* Tb₂ZnMnO₆ (space group #14): r2SCAN+U nearest neighbours (Mn–O) 1.90 Å, nearest neighbours (Zn–O) 2.04 Å, nearest neighbours (Tb–O) 2.25 Å